Computed values

The recoil ejection of F from the surface of rearranged form of amorphous InGaZnO4 with OH, then modified (added HF: 5.2 per nm²) (kick along the outward normal to the F atom, which has 1 F-Zn bond to the surface and lies 0.69 Å below the highest atom, 1.16 nm² cell at 0 K) was studied in r2SCAN (remark: a learned potential made the glass), where its pre-kick F-Zn surface-attachment bond length equals 2.03 Å, its Bader charge on the kicked F atom before the kick equals -0.79 e and its average Bader charge on the bonded Zn neighbours prior to recoil equals 1.41 e.